{"formula": "SZO (SrZrO3)", "sg": "Cmcm, orthorhombic", "xc": "a search for surface states (r2SCAN)", "remark": "may differ on a face or cut of like energy; the crystal distorts in a learned potential", "calculated band gap narrowing due to occupied surface states [eV]": 0.65}
{"formula": "6H-Ba4Ta2O9", "sg": "P6_3/m, hexagonal", "xc": "a search for surface states (r2SCAN)", "calculated band gap narrowing due to occupied surface states [eV]": 0.04}